| Crystal | Symmetry | Case | Method | Density of states N(E) averaged over approximately E$_F$ ± 0.4 eV [states/eV per atom] |
|---|---|---|---|---|
| Ba$_2$Au$_2$SnAs | P$\bar{6}$m2, #187 | substitutional Ga impurity at the As site, 1 out of 4 | DFT-r2SCAN | 0.551 |
| CsCl-type PdIn | - | substitutional Nb impurity at the In site, 1 out of 16 | DFT-r2SCAN | 0.433 |
| NbPtGe | P2$_1$/m, #11 | - | DFT-PBEsol | 0.635 |
| HfTi$_5$AlC$_3$ | R3m, #160 | neutral Ti interstitial, calculated in a cell of 40 atoms | DFT-PBEsol | 0.565 |